{"compound": "Mo1 S4 Zr1", "system": "sheet", "method": "DFT (PBEsol)", "calculated band gap [eV]": 0.00}
{"compound": "Mo2 Re1 S8 W1", "space_group": "Pmm2", "system": "uniaxial strain ∥ [001]: -1.5%", "method": "optB88-vdW", "calculated band gap [eV]": 0.00}